DFT results

Formula & Space group & System & Method & Remark & Result \\
\hline
amorphous phase of In-Ga-Zn-O with 1:1:4 cation stoichiometry & - & O atom (bonded to 1 In, 1 Ga and 2 Zn; 2.88 Å from the defect) at an O vacancy holding two H (charge 0; as two H on metals; the missing O was bonded to 4 Zn; nearest metals Zn at 1.9 Å, Zn at 2.0 Å, Zn at 2.1 Å, Zn at 2.1 Å and Zn at 3.7 Å) & r²SCAN & such values missed their lab check; a learned potential made the glass; includes a lasting rearrangement of the glass & oxygen-17 quadrupolar coupling C_Q -2.43 MHz; η (EFG) 0.16 \\
AbbA CaB stacking configuration of the parallel PtS$_{2}$-on-GaS bilayer & - & site letters run upward, cations lowercase and anions uppercase, layers constrained to equal in-plane lattice constants & optB86b-vdW & not checked against measurements & electrostatic potential difference (vacuum above minus vacuum below) -101.8 mV; in-plane rigid-layer mode frequency 17.0 1/cm; LB mode frequency (rigid-layer approximation) 30.0 1/cm \\
monoclinic zirconium dioxide & - & point defect $\mathrm{Rh_{Zr}}$ & r2SCAN with HSE06 band edges & - & zero-phonon line for electron capture in charge state 0 3.20 eV; d$_{FC}$ (electron capture, initial charge state 0) 0.72 eV; mean energy of the phonons coupled to electron capture by a center of charge 0 67 meV; lower-bound Huang-Rhys factor for capture of an electron by the defect with charge 0 10.9; classical barrier height E$_{b}$ for radiationless electron capture at defect charge 0 2.12 eV; free-to-bound emission linewidth at room temperature (electron capture in charge state 0) 0.56 eV \\
the gas-phase reaction ZnH(NH2) → Zn(NH2) + H & - & - & ωB97M(2)//PBE0-D3(BJ) & - & bond dissociation enthalpy at 298 K 344.2 kJ mol⁻¹ \\
Ru(0001) surface with a 1/4 ML p(2×2) oxygen adlayer in hcp hollow sites & - & surface Ru atom (bonded to 9 Ru, and to N of the adsorbate; 1.1 Å below the adsorbate-free surface's top heavy atom; one of 2 alike) beside intact adsorbed Mo(NMe2)4, coverage 0.99 × 10¹⁴ cm⁻² & r2SCAN on r2SCAN+rVV10 geometries & partly dissociated, with a bond stretched by over 18% & Bader charge on Ru in the ground state 0.16 e; net Bader charge of the core-ionized ruthenium atom, core-hole charge included -0.14 e \\
a-Si$_{3}$N$_{4}$ with 4.3 NH$_{2}$/nm² and 4.3 NH/nm² & - & reaction N-H* + Si3H8 → N-SiH(SiH3)2* + H2, supercell area of 1.16 nm² & rev-vdW-DF2//r2SCAN+rVV10 & not checked against measurements; its edge-sharing tetrahedra may be unusually reactive; one patch of a glass that a learned potential made; the slab has a lower form & reaction energy before product desorption, relative to the separated reactants -0.69 eV; reaction energy from the separated reactants to the separated products -0.61 eV; product desorption energy 0.09 eV \\
amorphous InGaZnO4 of low density (5.24 g/cm³) & - & O atom (bonded to 2 In, 1 Ga and 1 Zn; 3.73 Å from the defect) at an O vacancy holding two H (charge +2; as one H on metal and a hydroxyl; the missing O was bonded to 2 Ga and 2 Zn; nearest metals Ga at 1.8 Å, Ga at 1.9 Å, Zn at 2.6 Å, Zn at 3.4 Å and Zn at 3.6 Å) & r²SCAN & such values missed their lab check; a learned potential made the glass; includes a lasting rearrangement of the glass & oxygen-17 quadrupolar coupling C_Q -2.00 MHz; η (EFG) 0.61 \\
bare (0001) surface of α-Al$_{2}$O$_{3}$ & - & B atom (in BCl2; bonded to 2 Cl, and to 2 O of the surface) of reacted BCl3 (split into BCl2 (on Al and O) and Cl (on Al)), coverage 0.73 × 10¹⁴ cm⁻² & HSE06 ΔSCF on r2SCAN+rVV10 geometries & not checked against measurements; other products may be lower & XPS chemical shift of B 1s vs. B bonded to 3 Cl in BCl$_{3}$(g) -1.38 eV \\
gas-phase dissociative electron attachment e⁻ + RhMeCl → RhMe⁻ + Cl & - & - & B2GP-PLYP-D3(BJ)//ωB97X-D3(BJ) & not checked against measurements; spin-contaminated & reaction threshold energy from thermochemistry at 0 K 2.62 eV \\
elementary step SiCl₂CH₃* + * → SiClCH₃* + Cl* on Co(0001) & - & - & optB88-vdW//rev-vdW-DF2 & the same calculation in rev-vdW-DF2 missed its lab check & activation energy from the adsorbed reactant 0.06 eV \\
tungsten disilicide & I4/mmm & free-standing (110) nanofilm (thickness 0.45 nm), 2 ML thick & RPBE on rescaled r2SCAN geometries & - & density of states at the Fermi level 0.928 states/(eV atom) \\
ordered Ga$_{0.125}$Al$_{0.875}$N & Cm & point defect $\mathrm{Co_{Ga}}$, ordered phase of the alloy & DD-RSH-CAM & this method missed its lab check on levels & zero-phonon line for electron capture in charge state 0 3.53 eV; d$_{FC}$ (electron capture, initial charge state 0) 0.75 eV; mean energy of the phonons coupled to electron capture by a center of charge 0 90 meV; lower-bound Huang-Rhys factor for capture of an electron by the defect with charge 0 8.3; classical barrier height E$_{b}$ for radiationless electron capture at defect charge 0 2.58 eV; E$_{em}$ (radiative e⁻ capture, initial charge 0) 2.78 eV \\